DFT results

r2SCAN predicts that an O atom (bonded to 2 In and 1 Ga; 1.41 Å from the defect) at an O vacancy holding two H (charge +2; as one H on metal and a hydroxyl; the missing O was bonded to 3 In; nearest metals In at 2.0 Å, In at 2.1 Å, In at 2.3 Å, Zn at 3.1 Å and In at 3.2 Å) in amorphous-phase InGaZnO4 (remark: not checked against measurements; a learned potential made the glass; without the cell's charged background, about 0.2 eV higher per unit of positive charge; with the core hole its sign may differ) has an initial-state O 1s core-level shift (CLS) from the mean O binding energy in the defect-free film of 0.18 eV and a defect-induced initial-state shift in the O 1s binding energy of the same atom of 0.38 eV.